4H-SiC(11-20) with adsorbed H covering the rest of the surface, band of the C-Si stretch of SiH3 bonded to C (mixed with the motion of the slab's own bonds; one mode per cell) at the reacting site after the step SiH4(g) → SiH3* + H* (at two bonded surface atoms (bare Si and bare C)), slab model with a cell area of 1.1 nm² | rev-vdW-DF2 (remark: not checked against measurements; the product may have lower forms) | surface-normal component of the infrared intensity per cell: 11 km/mol
clean Si(001)-2×1, band of the symmetric Ge-H stretch of GeH2 bonded to Ge and Si (one mode per cell) at the reacting site after the step Ge2H6(g) → Ge2H5* + H* (at neighbouring atoms of two dimers in one row (bare Si and bare Si)), 2.4 nm² cell | r2SCAN+rVV10 (remark: not checked against measurements; this method's intensities are noisy on Si and Ge, and weak ones by twofold or more; the product may have lower forms) | surface-normal component of the infrared intensity per cell: 19 km/mol
OH-terminated amorphous SiO2 (4.1 OH nm⁻²), band of the rock of CH3 bonded to N (mixed with the N-C stretch of CH2 bonded to C and N; rock of CH3 bonded to C; the higher in wavenumber of 2 such; 2 modes per cell) at the reacting site after the step O-H* + Hf(NEtMe)4 → O-Hf(NEtMe)3* + HNEtMe, slab model with a cell area of 1.5 nm² | r2SCAN+rVV10 (remark: not checked against measurements; one small patch, and a learned potential made the glass; the product may have lower forms) | surface-normal component of the infrared intensity per cell: 3.0 km/mol
AlN(10-10) with 1 ML NH2 atop surface Al and 1 ML H atop surface N (one per site), band of the rock of NH2 bonded to Al (6 modes per cell), slab model with a cell area of 0.9 nm² | r2SCAN+rVV10 (remark: not checked against measurements) | surface-normal component of the infrared intensity per cell: 17 km/mol